| Formula | Symmetry | Case | Theory | Result |
|---|---|---|---|---|
| BiCd3Br3 | Pm | - | r2SCAN+rVV10 | net moment 0.00 μB per atom |
| Fe6Mn2Ta | I41/amd | double counting: fixed, bands: r2scan, kelvin: 600 | r2SCAN+DMFT at 600 K with a fixed double counting | magnetic ions' share of the states at the poorer edge of the gap by DMFT, taken as 0 if there is no gap or a wide band sets it 0.00 % |
| Nb2O3I4 | C2/c | - | r2SCAN+D4 | shear modulus 10 GPa; Young's modulus 26 GPa |
| ScGa2CrSe6 | R-3m | - | r2SCAN+rVV10 | density 5.23 g/cm³; energy above competing phases 121 meV/atom; cohesive energy 3.96 eV/atom; states at Fermi level 0.35 per eV per atom |